| compound | system | functional | remark | impurity segregation energy at its preferred segregation site, relative to its preferred site in bulk molybdenum (negative if bound) [eV] |
|---|---|---|---|---|
| H in bcc Mo (at the Σ7 (321)[$\bar{1}$11] STGB) | solute coverage 1.08 atoms/nm² | RPBE | the same calculation in r2SCAN missed its lab check | -0.76 |